r2SCAN with HSE06 band edges predicts that a W antisite on the Y site (W_Y) in orthorhombic yttrium oxytungstate [P2₁2₁2₁] (4a site (0.02, 0.1, 0.47), most favorable growth conditions for the defect) has a formation energy with Fermi level in mid gap of -1.48 eV. DFT (r2SCAN) gives Y2Au6In [P-3m1] a field gradient Vzz (Au) of 6.71 ×10²¹ V/m², a field gradient's asymmetry (Au) of 0.94, a quadrupole coupling size (Au) of 88.7 MHz and a highest NQR line (Au) of 50.4 MHz. r2SCAN + SOC predicts that monoclinic MnSbO₂At [P2₁/m] has a magnetic anisotropy constant of 0.17 MJ/m³ and a magnetic anisotropy energy of 0.12 meV per magnetic atom. DFT (r2SCAN) predicts that monoclinic NbBa₂O₄ [P2₁/c] has an energy above hull of 91 meV/atom and a cohesive energy of 6.06 eV/atom.